First-principles data

formula	symmetry	theory	remark	result
FeRuP4	P2/m	DFT (r2SCAN)	-	energy above hull 22 meV/atom; cohesive energy 4.62 eV/atom; density 5.70 g/cm³
HfCu2Zn3	P6_3/mmc	DFT (r2SCAN)	metallic, and in good metals electrons carry most of the heat	bulk over shear modulus 2.53; longitudinal sound speed 4.47 km/s; transverse sound speed 2.28 km/s; mean sound speed 2.55 km/s; Debye temperature 312 K; minimum lattice thermal conductivity 0.85 W/(m K)
V2MoIn	P4/mmm	DFT (r2SCAN)	-	absorption of a small sphere in water (400 to 700 nm) 7.9 μm²/μm³; absorption of a small sphere in water (700 to 1350 nm) 3.1 μm²/μm³
Ag3BiSb2S6	P-1	r²SCAN shifted to the HSE06 gap + spin-orbit coupling	-	computed onset above band gap 0.10 eV; onset of direct absorption at 10 per μm 2.22 eV; direct absorption at 589 nm 6.6 per μm; efficiency of an ideal solar cell 0.5 μm thick by direct absorption 26.7 %
Fr2AmF8	I4/mmm	r²SCAN shifted to the HSE06 gap	-	refractive index at 589 nm (across c) 1.72; refractive index at 589 nm (along c) 1.76
Mg5Ni6Ge	Immm	DFT (r2SCAN)	-	colour CIELAB (L*) 75; colour CIELAB (a*) 6; colour CIELAB (b*) 5; colour CIELAB (C*) 8
Pd4GeAs	Pnma	DFT (r2SCAN)	-	mean Bader basin volume (Pd) 16.0 Å³; mean Bader basin volume (Ge) 12.4 Å³; mean Bader basin volume (As) 15.7 Å³
La2Pt4Ga3Sb	P-4m2	DFT (r2SCAN)	-	states at the Fermi level per eV per atom of its element (La 5d) 0.74; states at the Fermi level per eV per atom of its element (La 4f) 0.078; states at the Fermi level per eV per atom of its element (Pt 5d) 0.29; states at the Fermi level per eV per atom of its element (Ga 4s) 0.065; states at the Fermi level per eV per atom of its element (Ga 4p) 0.47; states at the Fermi level per eV per atom of its element (Sb 5s) 0.052
BaYbZn2Sn2	P-3m1	hybrid DFT (HSE06)	-	computed band gap 0.00 eV
Mg3Rh2Pd	Cmmm	DFT (r2SCAN)	-	interband ε2 (0.5 eV) 48; interband ε2 (0.75 eV) 26; interband ε2 (1 eV) 18; interband ε2 (1.25 eV) 17; interband ε2 (1.5 eV) 18; interband ε2 (2 eV) 17
HfTi3Bi3	R-3	DFT (r2SCAN)	-	states at the Fermi level 0.44 per eV per atom
Co3Mn5O16	Cm	r²SCAN+U	-	mean electron effective mass 7.30 m_e